Computed values

Cd$_{2}$TaAlB$_{8}$ in P6/mmm, no. 191 by DFT-PBEsol -> E$_{form}$ 0.02 eV/atom
Sc$_{2}$Al$_{3}$AgSe$_{8}$ in Imm2, no. 44 by DFT-PBEsol -> E$_{form}$ -1.03 eV/atom
KYTe$_{2}$ in R3m, no. 160 by DFT-r2SCAN -> E$_{form}$ -1.66 eV/atom
YIn$_{2}$Cu$_{3}$O$_{6}$ in C2/m, no. 12 by DFT-r2SCAN -> E$_{form}$ -1.73 eV/atom
Cu$_{2}$PtNiAl$_{2}$ in P4mm, no. 99 by DFT-PBEsol -> E$_{form}$ -0.31 eV/atom
LuCuSn in P6$_{3}$/mmc, no. 194 by DFT-r2SCAN -> E$_{form}$ -0.54 eV/atom
ordered Ta$_{0.5}$Nb$_{0.5}$W$_{0.5}$Mo$_{0.5}$ in F-43m, no. 216 by DFT-PBEsol -> E$_{form}$ -0.12 eV/atom
Ba$_{2}$Ca$_{2}$BiTe$_{2}$Br in I4/mmm, no. 139 by DFT-PBEsol -> E$_{form}$ -1.53 eV/atom
InTi$_{2}$C in R3m, no. 160 by rMS-RPBEl -> E$_{form}$ -0.71 eV/atom
ordered Sn$_{0.5}$Ge$_{0.25}$Si$_{0.25}$ in Pmm2, no. 25 by DFT-PBEsol -> E$_{form}$ 0.11 eV/atom
ordered Mg$_{0.2}$Cd$_{0.6}$Hg$_{0.2}$Te in R3m, no. 160 by DFT-PBEsol -> E$_{form}$ -0.42 eV/atom
LiNbO3-type MgSnO$_{3}$ by DFT-PBEsol -> E$_{form}$ -2.16 eV/atom
Pb$_{3}$SnSe$_{4}$ in C2/m, no. 12 by LAK -> E$_{form}$ -0.61 eV/atom
Na4GaI5 in I4/m by DFT-PBEsol -> E$_{form}$ -1.22 eV/atom
MgPb$_{2}$S$_{3}$ in P3m1, no. 156 by DFT (LDA) (remark: doubtful: it includes the strain energy of another functional's geometry) -> E$_{form}$ -0.68 eV/atom
SrCuZn$_{2}$Ga in Imm2, no. 44 by DFT-HSE06 -> E$_{form}$ -0.23 eV/atom